crystal  space group  method  N(E) within ~0.4 eV of E$_{F}$ [states/eV per atom]
Nb$_{2}$W$_{2}$SSe$_{7}$  Pm  PBE+D3(BJ)  0.394